{"formula": "MgCdSi2Sb3P", "sg": "P1, triclinic", "xc": "PET-OMat-S (machine-learned potential)", "bulk elastic modulus [GPa]": 48}